First-principles data

1. SrTiPt2Al (I-4m2): PET-MAD-S 1.6 (machine-learned potential) E_form -1.0 eV atom⁻¹